| compound | space group | theory | energy of mixing from PbWO4 and SrWO4 in the I41/a structure [meV/atom] |
|---|---|---|---|
| W2PbSrO8 | #82 | LDA | -0.165 |